First-principles data

When wurtzite CdS (P63mc) is calculated with optB88-vdW, the elastic constant C44 is 13.41 GPa, the Poisson's ratio (Voigt–Reuss–Hill average) is 0.376, the aggregate compressional wave velocity VP is 4.127 km s⁻¹, the speed of sound (shear waves, polycrystal) is 1.840 km s⁻¹ and the elastic-constant Debye temperature TD is 208.6 K. Measurements on it find a C44 of 14.9 GPa (hexagonal, single crystal, 298 K), a Poisson's ratio of 0.38 (hexagonal, 293 K, polycrystal average from single-crystal data), a longitudinal speed of sound of 4.5 km/s (300 K), a transverse speed of sound of 1800 m/s (hexagonal, point group 6mm, single crystal, shear mode) and a Debye temperature of 215 K (wurtzite, calorimetric, low-temperature limit).
When tetragonal NbO6Pb2Ti (P4/mmm) ((110)-plane biaxial strain: +1.2%) is calculated with LDA (remark: doubtful: the k-mesh, or the interpolation on it, may be too coarse), the DOS within ~0.2 eV of EF is 0.231 states/eV per atom.
We ran PBEsol on InScN2 (P-4m2) (on the lattice of GaScN2) and found that its average nearest-neighbour interatomic distance is 2.009 Å and its average In-site bond length (4 nearest neighbors) is 2.058 Å.
When rhombohedral AlGaLaO6Y (R3) ((0001)-plane biaxial strain: -1.5%) is calculated with PBE0@PBE, the calculated electronic band gap is 7.29 eV.